Calculated properties

| crystal | space group | system | functional | remark | result | measured |
|---|---|---|---|---|---|---|
| Zr2Ti2TeSe7 | - | sheet | DFT (PBEsol) | - | mean distance to the nearest neighbour 2.585 Å; height between the outermost atoms 3.395 Å; lattice constant a 7.254 Å; lattice constant b 12.58 Å; mean distance from Se to its 3 nearest neighbours 2.606 Å; mean distance from Te to its 3 nearest neighbours 2.817 Å | - |
| monoclinic hafnium tin sulfide (HfSn3S8) | C2/m, no. 12 | sheet, 1L | PBE+D3(BJ) | - | ionization potential 6.59 eV | - |
| Heusler AlMn2V(110) surface | Fm-3m, no. 225 | film thickness 6.1 Å | DFT (PBEsol) | doubtful | surface energy 2.77 J/m² | - |
| monoclinic C2N3Ti5(100) surface | C2/m, no. 12 | film thickness 17.5 Å | DFT (PBEsol) | - | density of states within about 0.2 eV of the Fermi level 0.428 states/eV per atom | - |
| TlGaSeTe | R3m | sheet, 1 layer | HSEsol | doubtful | electron affinity 3.69 eV | - |
| monoclinic C3Si8Sn | Cm, no. 8 | - | PET-OMAD-S (machine-learned potential) | - | energy of formation 0.14 eV per atom | - |
| rock-salt BaS | Fm-3m | (001) surface, 9.6 Å film | HSE06@PBE | - | ionization potential 4.90 eV | BaS (cubic, Fm-3m): ionisation energy 4.9 eV (298 K, photoelectric threshold) |
| hexagonal ordered GaSe0.5S0.5 | P-6m2, no. 187 | Sn at the Ga position (Sn_{Ga}) (next to 1 Ga and 3 Se), 1 out of 16 | HSE03 | doubtful | net spin moment of the cell 0.489 μB; largest spin moment on one atom 0.027 μB | - |